DFT results

Task: estimate the DFT-PBEsol result for the open step (edge ∥ [11-2]) on the (111) surface (Ti termination) of titanium nitride (TiN) [#225] (1 ML high, unreconstructed) (remark: not checked against measurements; the unreconstructed terrace may be unstable against steps; fitted to a few narrow terraces).
Answer: step-step interaction coefficient A (energy per unit length A/w², terrace width w) 673 meV Å

Q: What does RPBE on rescaled PBEsol geometries give for the B step edge (close-packed, triangular microfacet) on the (111) face of Pt [#225] (1 ML high, unreconstructed) (remark: not checked against measurements; fitted to a few narrow terraces)?
A: The step-step interaction coefficient A (energy per unit length A/w², terrace width w) is 1704 meV Å.

Q: What does r²SCAN+rVV10 on rescaled PBEsol geometries give for the step running along the [001] direction on the (110) facet of Ir [#225] (1 ML high, unreconstructed) (remark: not checked against measurements; not converged with the slab's thickness or the k-mesh; not resolved from the numerical error)?
A: The step-step interaction coefficient A (energy per unit length A/w², terrace width w) is 400 meV Å.

Task: estimate the r²SCAN+rVV10 on rescaled PBEsol geometries result for the step running along the [011] direction on the (100) facet of Ni [#225] (1 ML high, unreconstructed) (remark: not checked against measurements; fitted to a few narrow terraces).
Answer: step-step interaction coefficient A (energy per unit length A/w², terrace width w) 73 meV Å